Within HSE06 on r2SCAN geometries, an O atom (bonded to 1 In and 3 Zn at 1.87 to 2.18 Å) in amorphous InGaZnO4 (defect-free, quenched sample 4) (remark: such values missed their lab check; a learned potential made the glass; the sign means little, as η is near 1) is found to have a quadrupole coupling C_Q of ¹⁷O of -2.44 MHz.